With LDA, we obtain for Sn4Hf3GeN8 (Pm) (+1% biaxial strain in the (100) plane, other dimensions held) a mh* (harmonic average over directions) of 0.660 m0, a strain energy Es of 1.547 meV atom⁻¹ and an average in-plane stress (σxx + σyy)/2 (tensile > 0) of 1.812 GPa.
Calculations on HfZrGeO6 (P3m1) with PBEsol yield a mh* (harmonic average over directions) of 0.962 m0.
Calculations on chalcopyrite CuAlS2 (I-42d) (+2% uniaxial strain along [100], other dimensions held) with revPBE+D3(BJ) yield a mh* (harmonic average over directions) of 0.752 m0. When unstrained CuAlS2 (I-42d) is measured, the hole mass is 1.1 m_e (single crystal, heavy holes, topmost valence band V1, from exciton translation mass 1.0-1.3, exciton reflectivity analysis).
Calculations on Pb2ZrSnO6 (P4mm) with r²SCAN yield a mh* (harmonic average over directions) of 0.992 m0.
With rev-vdW-DF2, we obtain for Ni2Cl3Br (C2/m) a mh* (harmonic average over directions) of 1.069 m0 and a largest atomic spin magnetic moment of 1.425 μB.
With PBE, we obtain for PbCaHf2O6 (P4/mmm) (remark: doubtful) a mh* (harmonic average over directions) of 1.483 m0.
Calculations on RbLiFBr (R3m) with RPBE (remark: doubtful) yield a mh* (harmonic average over directions) of 1.613 m0.
Calculations on NaMnO2 (P-1) with PBE (remark: doubtful) yield a mh* (harmonic average over directions) of 2.530 m0.
With r²SCAN, we obtain for CdF2 (P42/mnm) (+2.4% biaxial strain in the (001) plane) (remark: doubtful) a mh* (harmonic average over directions) of 2.232 m0.
Calculations on SrTiGeO5 (P21/c) (+2.4% biaxial strain in the (001) plane, other dimensions held) with PBEsol (remark: doubtful) yield a mh* (harmonic average over directions) of 2.558 m0.
With GFN1-xTB (tight binding), we obtain for B2NP (P-6m2) (remark: doubtful: it relaxed to a cell whose proportions differ from the given one's by over 8%) a mh* (harmonic average over directions) of 0.206 m0.
Calculations on HfZr3S8 (P-4m2) with r²SCAN (remark: doubtful) yield a mh* (harmonic average over directions) of 0.585 m0.